GB diffusion of Ni in fcc Cu, Σ9 (221)[1-10] symmetric tilt boundary by r2SCAN (remark: this method missed its lab check) → segregation energy from its most stable site in bulk Cu (negative if bound) 0.00 eV